Simulation summary

r2SCAN+U run on triclinic Fe2CaNaSi4O12 (space group P1, triclinic) finished: net magnetization = 0.00 μ_B/atom
r2SCAN+rVV10 run on triclinic Sc6CoI10 (space group P-1, triclinic) finished: formation enthalpy = -1.23 eV/atom